Calculated properties

Calculations on AgPbBF6 (P1, no. 1) with r2SCAN+rVV10 yield an electron effective mass for density of states calculations of 1.2 m_e, an effective density of states in the conduction band at room temperature of 3.3e+19 cm⁻³, a CB1–CB2 separation of 2.08 eV, a hole mass of 6.5 m_e, a density-of-states mass md* for holes of 11 m_e and an effective DOS Nv (T = 300 K) of 8.7e+20 cm⁻³. Calculations on PuKRb2O5 (Immm, no. 71) with r2SCAN yield an electron effective mass for density of states calculations of 13 m_e, an effective density of states in the conduction band at room temperature of 1.2e+21 cm⁻³, a splitting between the lowest CB and the next like-spin CB of 0.00 eV, a hole mass of 4.7 m_e, a density-of-states mass md* for holes of 6.7 m_e and an effective DOS Nv (T = 300 K) of 4.3e+20 cm⁻³.